compound	system	functional	remark	(+3/+1) charge transition level above the VBM of amorphous La2O3 [eV]
O vacancy with added H near the amorphous La2O3/amorphous SiO2 interface	in the amorphous SiO2, 0.3 Å away from interface 1	r2SCAN	one site in one model; the passivant doesn't stay bonded at the defect; includes a wider rearrangement of the stack; an unsure charge correction; its depth differs with its charge; the same calculation in HSE06 missed its lab check	0.89